First-principles data

| Compound | Space group | Functional | Electrical resistivity at 300 K [μΩ cm] |
|---|---|---|---|
| SnLa | Cmcm | r2SCAN | 60.8 |